DFT results

According to r2SCAN+rVV10//rev-vdW-DF2, Al(C2H5)3Cl* + Cu* ⟶ Al(C2H5)2Cl* + Cu(C2H5)* on the mixed Al-Cu termination of the η2 phase of CuAl, (001) with axes b < c < a (remark: this method puts whole depositions too far uphill) has a reaction energy (each species adsorbed separately) of -1.06 eV.
At the PBE0-D3(BJ) on r2SCAN+rVV10 geometries level, the reaction Mg-O + NH3 → Mg-NH2 + H-O of one molecule with one Mg-O bond in CaMgSi2O6 with an amorphous structure (at one 2.19 Å bond picked as typical, with the attacked Mg bonded to 6 O, and the leaving O to 1 Si, 2 Mg and 1 Ca at angles of 93°, 113° and 138° to the bond) (remark: the same calculation in r2SCAN+rVV10 missed its lab check on reaction energies; a learned potential made the glass; other bonds change too; the search is unsure in glasses with a metal) shows a reaction energy (from the free gas and the empty glass, negative if favourable) of 1.54 eV.
At the r2SCAN+rVV10//rev-vdW-DF2 level, the elementary step *MoOI3 → *MoI3 + *O on tetragonal-phase MoSi2(110) with mixed Mo/Si termination (remark: this method puts whole depositions too far uphill) shows a reaction energy (each species adsorbed separately) of 0.21 eV.
At the rev-vdW-DF2 level, the reaction SiCl2F* → SiCl2* + F* on Co/Si-terminated CoSi2(110) (remark: not checked against measurements) shows a reaction energy (each species adsorbed separately) of 0.29 eV.